Ag2PbSnS5 (space group P3m1, #156) by DFT-LDA → density of states within about 0.2 eV of the Fermi level 0.528 states/eV per atom
SnSi4C3Ge2 (space group P3m1, #156) by GGA-PBEsol → density of states within about 0.2 eV of the Fermi level 0.205 states/eV per atom